tetragonal Mn$_2$Ti$_4$Y in I4/mmm; r²SCAN; compression modulus 77 GPa
tetragonal AuPd$_2$V in I4/mmm, double counting: fixed, bands: r2scan, kelvin: 600; r2SCAN+DMFT at 600 K with a fixed double counting, paramagnetic; DMFT spectral gap in the paramagnetic state 0.0 eV; DMFT long-time local moment along one axis in the paramagnetic state, maximum over sites 1.63 Bohr magnetons
monoclinic Al$_2$FeTa in C2/m; r²SCAN; volumetric mass density 8.36 g/cc; atomization energy per atom 5.22 eV/atom; electronic density of states at the Fermi level N(E$_F$) 0.549 per eV per atom
orthorhombic ordered CdTe$_{0.5}$Se$_{0.5}$ in Pna2$_1$; HSE; theoretical E$_{gap}$ 1.56 eV
monoclinic MnNiSi$_2$ in P2$_1$, double counting: fixed, bands: r2scan, kelvin: 600; r2SCAN+DMFT at 600 K with a fixed double counting; minimum of the magnetic-ion character at the VBM and at the CBM (DMFT, 0 if gapless or if the gap is set by a wide band) 0.00 %
(11$\bar{2}$1)-oriented hexagonal CoMnSi surface in P$\bar{6}$2m; r²SCAN; surface energy 1.75 J m⁻²
orthorhombic Fe$_2$NiO$_4$ in Imma; r2SCAN+U; site magnetic moment (max.) 3.96 Bohr magnetons; μ$_{0M}$ 0.32 T; ferromagnetic stabilization energy relative to the lowest competing magnetic order -187.3 meV per magnetic atom [measured: Fe2NiO4 (inverse spinel, Fd-3m): ordered moment = 4.73 μB (for Fe, octahedral B site, neutron diffraction); Fe2NiO4 (spinel, Fd-3m): saturation magnetisation = 0.339 T (290 K)]
triclinic Au$_7$CSn$_2$ in P$\bar{1}$; r²SCAN; formation enthalpy -0.01 eV/atom
(350)-oriented orthorhombic Fr$_2$PtSb$_2$ surface in Cmcm; r2SCAN+rVV10; surface energy 0.29 J m⁻²
hexagonal BFeIr$_2$ in P6$_3$/mmc; r²SCAN; shear modulus μ 107 GPa; E 284 GPa
orthorhombic O$_6$SeSr$_2$Zn in Pca2$_1$; r2SCAN+rVV10; formation enthalpy -2.07 eV/atom
ZrOs3 in Pm-3m; r²SCAN; shear modulus μ 115 GPa; E 306 GPa
(111)-oriented orthorhombic B$_3$NiTi$_2$ surface in Pmmm, spin-unpolarized; r²SCAN; surface energy 2.97 J m⁻²
monoclinic CuSi$_2$W in C2/m; r²SCAN; volume 13.1 Å3/atom
tetragonal CaFe$_4$Si$_4$Y in P4/mmm; GGA-PBEsol (remark: the magnetic order is undecided); site magnetic moment (max.) 0.46 Bohr magnetons; μ$_{0M}$ 0.15 T; absolute spin polarisation at the Fermi level 48 %; ferromagnetic stabilization energy relative to the lowest competing magnetic order 3 meV per magnetic atom
tetragonal B$_2$O$_2$S in I4$_1$; r²SCAN; volumetric mass density 1.57 g/cc; E$_{hull}$ (compound itself excluded from the hull) 85 meV atom⁻¹; atomization energy per atom 5.98 eV/atom
trigonal AsCu$_3$P in P$\bar{3}$m1; r2SCAN+rVV10; volumetric mass density 6.68 g/cc; E$_{hull}$ (compound itself excluded from the hull) 14 meV atom⁻¹; atomization energy per atom 3.86 eV/atom; electronic density of states at the Fermi level N(E$_F$) 0.37 per eV per atom
Au2RuO3 in Pm; r²SCAN; volumetric mass density 10.46 g/cc; E$_{hull}$ (compound itself excluded from the hull) 51 meV atom⁻¹
tetragonal CuNi$_5$SbSe$_2$ in I4mm; r²SCAN; magnetic moment per atom 0.00 μ_B/atom
Cu2Hg2SnO5 in C2/c; r2SCAN+rVV10; volumetric mass density 7.03 g/cc; E$_{hull}$ (compound itself excluded from the hull) 199 meV atom⁻¹; atomization energy per atom 3.54 eV/atom
orthorhombic SbV in Cmcm; r2SCAN+rVV10; magnetic moment per atom 0.00 μ_B/atom
trigonal H$_6$PrY$_3$ in P$\bar{3}$m1; r2SCANh; volume 14.3 Å3/atom
triclinic S$_6$Sn in P$\bar{1}$; r2SCAN+rVV10; volume 26.0 Å3/atom
monoclinic BiO$_6$RhRu in Cc; r²SCAN; magnetic moment per atom 0.00 μ_B/atom
orthorhombic Ba(VO)$_2$F$_8$·H$_2$O in Fdd2; HSE; theoretical lowest direct bandgap 4.56 eV; volumetric mass density 2.34 g/cc; E$_{hull}$ (compound itself excluded from the hull) 24 meV atom⁻¹
tetragonal RuSiSr in P4/nmm; r²SCAN; magnetic moment per atom 0.00 μ_B/atom
tetragonal BiNaZn in P4/nmm; r²SCAN; volumetric mass density 6.38 g/cc; atomization energy per atom 1.89 eV/atom; electronic density of states at the Fermi level N(E$_F$) 0.115 per eV per atom
triclinic Bi$_4$ScSi in P$\bar{1}$; r2SCAN+rVV10; volumetric mass density 8.48 g/cc; E$_{hull}$ (compound itself excluded from the hull) 72 meV atom⁻¹; atomization energy per atom 3.43 eV/atom; electronic density of states at the Fermi level N(E$_F$) 0.36 per eV per atom
BiAuHfTe4 in P2/m; r2SCAN+rVV10; magnetic moment per atom 0.00 μ_B/atom
triclinic Ga$_2$Se$_5$Ta in P$\bar{1}$; r2SCAN+rVV10; magnetic moment per atom 0.00 μ_B/atom
rhombohedral F$_6$MgSi in R$\bar{3}$; HSE; theoretical E$_{gap}$ 10.61 eV
rhombohedral Ni$_4$Pt$_3$ in R3; r²SCAN; formation enthalpy -0.07 eV/atom